DFT results

Compound, Symmetry, Case, Theory, Remark, Largest single-site spin moment (m_max) [μ_B]
intermetallic PtPdNi2, #166, "(11-20) face, film 4.0 angstroms in thickness", HSE, "doubtful: the cells may be in different spin or electronic states, so their differences needn't come from the stated change", 1.382
Y3ZrO (yttrium zirconium oxide), #166, "Ti_Zr, 1/7 substitution", r²SCAN, doubtful, 2.321